Calculated properties

[HSE06] CoAgCl3 [R-3c, #167]: theoretical VBM–CBM gap = 3.8 eV
[HSE06] FeBa2O3 [P2_1/c, #14]: magnetic moment per atom = 0.0 μ_B/atom
[r²SCAN+U] V2FeSbO8 [Cmmm, #65], gap: own, wavelength: 589, thickness: 500: theoretical optical absorption edge minus bandgap = 0.77 eV, theoretical Kane energy at the minimum direct band gap = 0.00 eV, n at 589 nm = 3.01, birefringence at a wavelength of 589 nm = 0.511
[PBE] Ni3YbSi2 [P6/mmm, #191]: mass density = 8.03 g/cc, cohesive energy = 4.83 eV/atom, electronic DOS g(EF) = 1.16 per eV per atom